Computed values

Crystal & System & Functional & Remark & log10(k$_{rev}$/s⁻¹) at 300 °C, per site at unit coverages \\
\hline
the reaction Ti(CH3)Cl3* + Si* → Ti(CH3)Cl2* + SiCl* on Si-terminated C54-TiSi2(111) & - & harmonic transition-state theory on RPBE//rev-vdW-DF2 & a pose that displaces a surface atom is lower; the barrier may be too low, as DFT didn't follow the whole path & 10.4 \\
the reaction SiF2I* → SiFI* + F* on Si-terminated hexagonal MoSi2(10-11) & - & harmonic transition-state theory on RPBE//rev-vdW-DF2 & the surface itself rearranges & 10.3 \\
SiH$_3$OC(CH$_3$)(CHC(CH$_3$)(O))* → SiH$_3$* + acac* on Ru(10$\bar{1}$5) & acac: acetylacetonate & harmonic transition-state theory on r2SCAN+rVV10//rev-vdW-DF2 & the same calculation in rev-vdW-DF2 missed its lab check on barriers; it probably has a faster way to split; only an estimate, as no saddle converged; a reactant or product has no intact minimum & -12.2 \\
loss of one F atom from adsorbed Zn(C$_2$H$_5$)$_2$F to the Mo(110) surface, leaving Zn(C$_2$H$_5$)$_2$* and F* & - & harmonic transition-state theory on rev-vdW-DF2 & this method missed its lab check on barriers; the path may not begin at the reactant's pose; no saddle was found on the path & 11.5 \\